Q: What does r2SCAN with HSE06 band edges give for molybdenum replacing tin (MoSn) in tetragonal rutile tin(IV) oxide (remark: such peaks were too low in GaN)?
A: The emission peak energy for radiative hole capture in charge state +1 is 0.68 eV.

Task: estimate the r2SCAN+rVV10 with HSE06 band edges result for hydrogen replacing selenium (HSe) in cristobalite-like germanium(IV) selenide in I$\bar{4}$2d (remark: such peaks were too low in GaN; this method missed its lab check on levels).
Answer: emission maximum assuming radiative electron capture by a center of charge 0 0.87 eV

Task: estimate the r2SCAN+rVV10 with HSE06 band edges result for bismuth replacing boron (BiB) in h-boron nitride in P6$_3$/mmc (remark: such peaks were too low in GaN).
Answer: emission peak energy for radiative hole capture in charge state -2 4.00 eV

Q: What does r2SCAN with HSE06 band edges give for titanium replacing aluminum (TiAl) in zincblende aluminium arsenide in F$\bar{4}$3m (remark: such peaks were too low in GaN; this method missed its lab check on levels)?
A: The emission maximum assuming radiative electron capture by a center of charge +1 is 0.92 eV.

Q: What does r2SCAN+rVV10 with HSE06 band edges give for indium replacing tungsten (InW) in 2H-tungsten(IV) selenide in P6$_3$/mmc (remark: such peaks were too low in GaN; this method missed its lab check on levels)?
A: The emission maximum assuming radiative electron capture by a center of charge 0 is 0.79 eV.

Task: estimate the r2SCAN with HSE06 band edges + a polaron self-interaction correction result for interstitial Mg in HfZrO4 in Cmmm (remark: a lower state may be missing; such peaks were too low in GaN).
Answer: emission peak energy for radiative hole capture in charge state +1 3.83 eV

Q: What does r2SCAN with HSE06 band edges + a polaron self-interaction correction give for lanthanum replacing aluminum (LaAl) in normal spinel magnesium aluminium oxide (remark: such peaks were too low in GaN)?
A: The emission maximum assuming radiative electron capture by a center of charge +1 is 5.17 eV.

Task: estimate the r2SCAN+rVV10 with HSE06 band edges result for cerium replacing tungsten (CeW) in 2H-tungsten(IV) sulfide (remark: such peaks were too low in GaN; not checked against measurements).
Answer: emission peak energy for radiative hole capture in charge state -2 0.80 eV